DFT results

At the PBEsol+D3 level, Cu2O [Pn-3m] shows a formation energy of -0.3 eV per atom. In the lab, it shows a formation enthalpy of -168.6 kJ/mol (cuprite, 298 K).
According to LDA, the (010) monoclinic MgZnO2 surface [Cm] (8.1-Å-thick slab) has a theoretical band gap of 2.1 eV. In experiments on Mg0.5Zn0.5O (alloy), the band gap is 4.5 eV (film).
According to LDA, the (010) orthorhombic Cs3OCl surface [Pnma] (6.7-Å-thick slab) (remark: doubtful: it includes the strain energy of another functional's geometry) has a surface energy of 0.3 J/m².
According to HSE06@PBE, a freestanding sheet of trigonal SnGe2S3Se3 [P31m] (3-layer slab) (remark: doubtful: the smearing may have much effect on the result) has a theoretical band gap of 0.7 eV.